Calculated properties

- Lu<sub>2</sub>Zr<sub>2</sub>Ag in I4/mmm, lattice parameters set to Sc<sub>2</sub>Zr<sub>2</sub>Ag values: HSE03 density of electronic states g(E) within roughly 0.2 eV on either side of the Fermi level 1.044 states/eV per atom